a single Cu adatom on Ir(111) under 1.5% of biaxial tension | PBEsol (remark: the same calculation in r2SCAN+rVV10 missed its lab check on metal adatoms) | ΔE$_{ads}$ from the free atom (negative = exothermic) -3.627 eV
Rh monomer on bare GaN(10$\bar{1}$0) | PBEsol (remark: the same calculation in r2SCAN+rVV10 missed its lab check on metal adatoms) | ΔE$_{ads}$ from the free atom (negative = exothermic) -3.759 eV
single Pt atom adsorbed on Ni(111) | r2SCAN+rVV10 (remark: this method missed its lab check on metal adatoms) | ΔE$_{ads}$ from the free atom (negative = exothermic) -5.090 eV
a single Cu adatom on two layers of pseudomorphic Pd on Mo(110) | r2SCAN+rVV10 (remark: this method missed its lab check on metal adatoms; the adatom is partly embedded, or the surface buckles under it; probably depends on the cell's size; the added element's arrangement is assumed) | ΔE$_{ads}$ from the free atom (negative = exothermic) -3.579 eV
single Mo adatom on Co(1 ML, pseudomorphic)/Cu(111) | RPBE (remark: the same calculation in r2SCAN+rVV10 missed its lab check on metal adatoms; the added element's arrangement is assumed) | ΔE$_{ads}$ from the free atom (negative = exothermic) -4.230 eV
single Cu atom adsorbed on TiN(111) with a complete O overlayer at the bulk-continuation N sites | RPBE (remark: the same calculation in r2SCAN+rVV10 missed its lab check on metal adatoms; an idealized termination) | ΔE$_{ads}$ from the free atom (negative = exothermic) -1.081 eV
adsorbed Mo monomer on a pseudomorphic Pd double layer on Ru(0001) | PBEsol (remark: the same calculation in r2SCAN+rVV10 missed its lab check on metal adatoms; functionals disagree on its spin; the added element's arrangement is assumed) | ΔE$_{ads}$ from the free atom (negative = exothermic) -4.028 eV
Cu monomer on Ta(110) with a quarter of the first-layer atoms replaced by Ti | r2SCAN+rVV10 (remark: this method missed its lab check on metal adatoms; the slab's magnetism may be an artefact; the added element's arrangement is assumed) | ΔE$_{ads}$ from the free atom (negative = exothermic) -4.105 eV